Simulation summary

crystal; method; shortest interatomic distance to Ta at the top of the lowest hopping barrier [Å]; Δz from the clean surface's topmost atom, at the saddle point of the hop with the lowest activation energy [Å]; q_Bader(TS), lowest-barrier hop [e]; absolute Hirshfeld spin moment of the adatom at the saddle point of the easiest hop [μ_B]
a single Zr adatom on Ta(110); r²SCAN+rVV10; 2.67; 2.12; 0.53; 1.00